DFT results

- gallium zinc oxide (amorphous, 1 Ga per 5 Zn), Zn atom (bonded to 4 O at 1.87 to 2.14 Å), defect-free, quenched sample 6: r²SCAN with semicore states (remark: such values missed their lab check; a learned potential made the glass) ⁶⁷Zn NQCC (C_Q) 35.0 MHz
- amorphous In-Zn oxide (In:Zn = 1:2), Zn atom (bonded to 4 O; 3.22 Å from the defect) at an O vacancy with two H 4.1 and 4.2 Å away (charge 0; as two H on metals; the missing O was bonded to 4 In; the metals nearest to the vacant site are In at 2.3 Å, In at 2.6 Å, In at 2.6 Å, In at 2.8 Å and Zn at 3.0 Å): r²SCAN (remark: such values missed their lab check; a learned potential made the glass) ⁶⁷Zn NQCC (C_Q) 42.4 MHz, EFG tensor asymmetry 0.77
- amorphous Ga-Zn oxide (Ga:Zn = 1:1), Zn atom (bonded to 4 O; 2.23 Å from the defect) at an O vacancy (charge +2; the missing O was bonded to 2 Ga and 2 Zn; nearest metals Ga at 1.9 Å, Zn at 2.2 Å, Zn at 2.3 Å, Ga at 3.3 Å and Zn at 3.6 Å): LAK on r²SCAN geometries (remark: such values missed their lab check; a learned potential made the glass; includes a lasting rearrangement of the glass) ⁶⁷Zn NQCC (C_Q) 42.0 MHz
- gallium zinc oxide (amorphous, 2 Ga per 1 Zn), Zn atom (bonded to 4 O; 3.92 Å from the defect) at interstitial H (charge -1; as a hydroxyl; nearest metals Ga at 2.4 Å, Ga at 2.4 Å, Ga at 2.7 Å, Zn at 2.8 Å and Ga at 3.1 Å): LAK on r²SCAN geometries (remark: such values missed their lab check; a learned potential made the glass; metals trap two of the electrons; includes a lasting rearrangement of the glass) ⁶⁷Zn NQCC (C_Q) -11.5 MHz
- amorphous In-Zn oxide (In:Zn = 1:5), Zn atom (bonded to 4 O; 3.70 Å from the defect) at an O vacancy (charge +2; the missing O was bonded to 2 In and 2 Zn; nearest metals Zn at 2.0 Å, In at 2.4 Å, Zn at 2.6 Å, In at 2.9 Å and Zn at 3.3 Å): LAK on r²SCAN geometries (remark: such values missed their lab check; a learned potential made the glass) ⁶⁷Zn NQCC (C_Q) -12.4 MHz